compound, symmetry, case, method, remark, result
ordered Cd0.375Zn0.625S0.625Se0.375, P3m1, at the lattice parameters of Mg3Zn5S5Se3, PBEsol, doubtful, average high-frequency dielectric constant 6.676; static refractive index n(0) averaged over directions 2.584
BaAuCuZn, R3m, -, PBEsol+SOC, doubtful: it includes the strain energy of another functional's geometry, heat of formation -0.3 eV/atom
Rb4Br2IClF4, Amm2, on the lattice of Cs4Br2IClF4, HSE06, -, calculated bandgap 3.6 eV
Cs2SnBr2Cl2I2, Fmmm, -, r²SCAN, -, static dielectric constant ε_0 7
Nb6Cu3Ag, Amm2, -2.25% biaxial strain in the (010) plane, SG4, -, electronic DOS in a window of about ±0.2 eV centered on the Fermi energy 0.592 states/eV per atom
ZrGe2O6, P-31m, -, PBEsol, without LO-TO splitting, ω_max(Γ) 744 1/cm
ScMnNi4, F-43m, -, MACE-MPA-0 (machine-learned potential), -, v_L (polycrystal) 5.598 km/s; transverse wave speed c_T in a polycrystalline solid 2.918 km/s; θ_D from the mean sound velocity 413.0 K
MgAg2SnSe4, I-42m, -, HSE06, doubtful: it includes the strain energy of another functional's geometry, heat of formation -0.6 eV/atom
TiPdAu, I4mm, -0.5% equibiaxial strain in (110), SCAN, -, V/N 16 Å³ per atom
diniobium carbide (Nb2C), P-3m1, -, OFR2, -, electronic DOS in a window of about ±0.2 eV centered on the Fermi energy 0.389 states/eV per atom
ScSnIO6, P312, -1.2% equibiaxial strain in (0001), HISS, -, calculated bandgap 2.6 eV
Ba4Cd, I4/m, -, PET-OMat-S (machine-learned potential), without LO-TO splitting, ω_max(Γ) 80 1/cm